Computed values

* BeZnTe2 (R3m, #160), (0001) in-plane biaxial strain of +1.2%: mBEEF energy relative to the unstrained cell 3.652 meV/atom, mean in-plane stress, positive in tension 1.616 GPa